Computed values

Q: What does PET-OMat-S (machine-learned potential) give for K substituting for Y in AlB2-type YB2 [P6/mmm] (1 in 8)?
A: The substitution energy E_sub is 5.32 eV.

Task: estimate the SCAN+rVV10 result for I at the S position (I(S)) (site 2 of 6) in NbW3S6Te2 [P3m1] (site fraction 1/18) (remark: doubtful: it includes the strain energy of another functional's geometry).
Answer: substitution energy E_sub 1.33 eV

Task: estimate the PET-OMat-S (machine-learned potential) result for Na at the K position (Na(K)) in CsKZnSn [Amm2] (site fraction 1/8).
Answer: substitution energy E_sub 0.23 eV

Task: estimate the DFT (LDA) result for Bi at the Te position (Bi(Te)) (site 6 of 7) in ordered Zr0.75Ti0.25Se0.25Te1.75 [P3m1] (site fraction 1/21) (remark: doubtful: it includes the strain energy of another functional's geometry).
Answer: substitution energy E_sub 1.32 eV

Task: estimate the PET-OMat-S (machine-learned potential) result for Mg at the Na position (Mg(Na)) (site 1 of 2) in C14 Laves phase Na2Ba (site fraction 1/24).
Answer: substitution energy E_sub 0.11 eV

Q: What does r2SCAN+D3(BJ) give for Cd at the In position (Cd(In)) (site 1 of 4) in ordered In0.5Ga0.5Se0.875Te0.125 [P1] (site fraction 1/8)?
A: The substitution energy E_sub is 0.97 eV.

Task: estimate the PET-OMAD-S (machine-learned potential) result for vanadium at the Nb position (next to 6 Mo, 6 Nb and 2 W) in Nb5W2Mo5 [C2/m] (site fraction 1/15).
Answer: substitution energy E_sub 0.06 eV

Q: What does DFT-r2SCAN give for Cd at the Si position (Cd(Si)) in bismuth orthosilicate [I-43d] (site fraction 1/6)?
A: The substitution energy E_sub is 10.01 eV.

Q: What does DFT-PBEsol give for Sr at the K position (Sr(K)) in ordered K0.5Na0.5TaO3 [Fm-3m] (site fraction 1/4) (remark: doubtful)?
A: The substitution energy E_sub is -2.16 eV.

Q: What does DFT-r2SCAN give for Pb at the Si position (Pb(Si)) in Mn5Si3-type Y5Si3 (site fraction 1/12)?
A: The substitution energy E_sub is 0.34 eV.

Task: estimate the DFT-PBEsol result for Ti at the Cr position (Ti(Cr)) (site 1 of 3) in TlCr5Se8 [P-1] (site fraction 1/10).
Answer: substitution energy E_sub -1.74 eV

Task: estimate the DFT-PBEsol result for Tl at the Cd position (Tl(Cd)) in BeCd4Te5 [I-4] (site fraction 1/12).
Answer: substitution energy E_sub 1.11 eV

Q: What does DFT-HSE06 give for Sn substituting for Al (site 7 of 8) in Al8PAs3Sb4 [Pm] (1 in 16)?
A: The substitution energy E_sub is 1.57 eV.

Task: estimate the vdW-DF2 result for Cu at the Pb position (Cu(Pb)) in rutile plumbic oxide (site fraction 1/8).
Answer: substitution energy E_sub 3.11 eV

Q: What does vdW-DF-cx give for Sn at the Al position (Sn(Al)) in L21 TiMn2Al (site fraction 1/8) (remark: doubtful: it includes the strain energy of another functional's geometry)?
A: The substitution energy E_sub is 0.49 eV.

Q: What does DFT-r2SCAN give for Co at the Pt position (Co(Pt)) in YPt2B [P3212] (site fraction 1/18)?
A: The substitution energy E_sub is 1.86 eV.

Task: estimate the PET-MAD-S 1.6 (machine-learned potential) result for Ge substituting for Pt in fluorite-type PtSn2 [Fm-3m] (1 in 8).
Answer: substitution energy E_sub 2.50 eV

Q: What does DFT (LDA) give for Pd substituting for Ir in MgIrCuAl [F-43m] (1 in 8) (remark: doubtful: it includes the strain energy of another functional's geometry)?
A: The substitution energy E_sub is -0.21 eV.

Task: estimate the vdW-DF3-opt2 result for Ta at the vanadium position (Ta(V)) in Ti2VMo5 [I4/mmm] (site fraction 1/4) (remark: doubtful: it includes the strain energy of another functional's geometry).
Answer: substitution energy E_sub -0.17 eV

Task: estimate the DFT-r2SCAN result for Sn at the In position (Sn(In)) in TiAgZnIn [P4mm] (site fraction 1/8).
Answer: substitution energy E_sub 0.19 eV

Task: estimate the DFT-HSE06 result for Zn substituting for Al (next to 6 Al, 1 Pt and 7 Rh) in Rh5PtAl6 [C2/m] (1 in 18) (remark: doubtful: it includes the strain energy of another functional's geometry).
Answer: substitution energy E_sub 0.90 eV

Task: estimate the r2SCAN+rVV10 result for Co substituting for Cr in Cr4Fe5 [I4/mmm] (1 in 12) (remark: doubtful: the cells may be in different spin or electronic states, so their differences needn't come from the stated change).
Answer: substitution energy E_sub -1.11 eV

Q: What does r2SCAN+D3(BJ) give for Zn substituting for Ga (site 4 of 6) in Ga6N3P2As [Pm] (1 in 12)?
A: The substitution energy E_sub is 0.57 eV.

Q: What does DFT-HSE06 give for Pb at the Sn position (Pb(Sn)) in thoreaulite (Ta2SnO6) (site fraction 1/4)?
A: The substitution energy E_sub is -0.16 eV.

Q: What does PET-OMat-S (machine-learned potential) give for Cl at the Te position (Cl(Te)) in CoTeBr [Cm] (site fraction 1/12) (remark: doubtful: it includes the strain energy of another functional's geometry)?
A: The substitution energy E_sub is 0.10 eV.

Task: estimate the DFT-PBEsol result for Tl substituting for Al in V4MoAl [P4/mmm] (1 in 4).
Answer: substitution energy E_sub 1.61 eV

Task: estimate the r2SCAN+rVV10 result for Zn substituting for Cd (site 2 of 3) in ScCd3InO6 [R3m] (1 in 12).
Answer: substitution energy E_sub -0.91 eV

Task: estimate the MS-PBEl result for Sb at the Pb position (Sb(Pb)) in Cs2PbCrCl6 [I4/m] (site fraction 1/4) (remark: doubtful: it includes the strain energy of another functional's geometry).
Answer: substitution energy E_sub 1.82 eV

Q: What does r2SCAN+SOC give for Li substituting for Zn in Zr2Cu2Zn [P4/mbm] (1 in 6) (remark: doubtful: it includes the strain energy of another functional's geometry)?
A: The substitution energy E_sub is 1.06 eV.

Task: estimate the DFT-PBEsol result for Ge at the As position (Ge(As)) (next to 3 Al and 1 In) in ordered In0.5Al0.5As0.25Sb0.75 [Cm] (site fraction 1/6) (remark: doubtful).
Answer: substitution energy E_sub 0.80 eV

Q: What does DFT-PBEsol give for Sb at the Ni position (Sb(Ni)) in nickel cobalt sulphide [I41/amd] (site fraction 1/4)?
A: The substitution energy E_sub is 2.38 eV.

Q: What does DFT-PBEsol give for Lu at the Ba position (Lu(Ba)) (6-fold site) in Ba3MoO6 [C2/m] (site fraction 1/12)?
A: The substitution energy E_sub is -2.24 eV.